According to r²SCAN+rVV10, a single Ta atom adsorbed on Re(0001) has a nearest Re neighbor distance in the transition-state geometry of the most favorable hop of 2.40 Å, an adatom height at the transition state of the easiest hop, relative to the clean surface's outermost atom of 1.89 Å, a Bader charge at the saddle point of the lowest-barrier hop of 0.60 e and an adatom spin moment magnitude (Hirshfeld) at the lowest-barrier hopping saddle point of 0.00 Bohr magnetons.